First-principles data

[revPBE] InGaPAs in P1: calculated max. energy gap near E_F = 0.241 eV, calculated gap between the highest occupied and lowest unoccupied levels = 0.241 eV
[PBE] CuZn3(0001) surface in P63/mmc, 6.4 Å thick: DOS near E_F (about ±0.2 eV) = 0.358 states/eV per atom
[PBE] niobium mononitride, slab model of the (11-20) surface, around 9 angstroms thick, outermost niobium swapped out for aluminum (remark: doubtful): DOS near E_F (about ±0.2 eV) = 0.152 states/eV per atom
[EAM (force field)] 4H-copper(0001) surface, 6.2 Å thick: specific surface energy = 1.2 J m-2; vs expt.: Cu (Fm-3m): mean surface energy = 1.73 J/m²
[PET-OMAD-S (machine-learned potential)] Ti2Mo2CN in I-4m2, (100) surface, 8.5 Å film: specific surface energy = 2.1 J m-2
[PBE] Na3ClI2(11-20) surface in P-3m1, 8.8 Å thick: specific surface energy = 0.2 J m-2
[PBEsol] CoFe(10-10) surface in R-3m, 3.6 Å thick: E_vac − E_F = 4.7 eV
[PBE] ordered Hf0.5Ti0.5N(11-20) surface in P-6m2, 7.6 Å thick (remark: doubtful: it includes the strain energy of another functional's geometry): specific surface energy = 2.7 J m-2